Computed values

| Compound | Symmetry | Method | Volume [Å³ per atom] |
|---|---|---|---|
| Hg3Zn2S5 | Cm | r2SCAN meta-GGA | 23 |